Computed values

α-cristobalite SiO2(101) with 4.9 single silanols per nm², reaction O-VO(OiPr)2* + H → O-VO(OiPr)* + iPrOH (ligand's removal by a hydrogen atom; following O-H* + VO(OiPr)3 → O-VO(OiPr)2* + iPrOH; the grafted V is bonded to one O of the surface), 1.63 nm² cell by RPBE//r2SCAN+rVV10 (remark: not checked against measurements) => adsorption energy prior to reaction, negative for binding 0.05 eV, reaction energy from separated reactants to separated products -1.10 eV, pre-desorption reaction energy, from separated reactants to adsorbed products -1.47 eV, desorption energy of the gaseous product 0.37 eV